DFT-r2SCAN predicts that Fe replacing Ga paired with P replacing N (Fe_Ga–P_N) in wurtzite GaN [P6_3mc, #186] (charge 0, C3v symmetry, local vibrational mode: the 2nd highest of 2, mainly a stretch of Fe-P, in a phonon gap) has a proportion of the vibrational mode's kinetic energy localised on the phosphorus of the defect of 0.72, a fraction of the mode's kinetic energy on a Fe atom 2.22 Å from the defect's P atom of 0.15, a mode KE fraction on one Ga at 2.21 Å from defect P (max. of 3 values) of 0.03, a fraction of the mode's kinetic energy on a Ga atom 2.21 Å from the defect's P atom (2nd largest fraction among 3 such atoms) of 0.03, a mode KE fraction on one Ga at 2.21 Å from defect P (3rd highest of 3 values) of 0.02 and an angle of the mode eigenvector to the crystallographic c axis at the defect's phosphorus atom of 2 °.